When Zr on Ga's site in GaAl3P4 (P-43m) (an ordered alloy) is calculated with HSE06, the nearest-neighbour Zr–P distance, charge state +1 is 2.51 Å and the displacement of Zr from the lattice site in charge state +1 is 0.02 Å.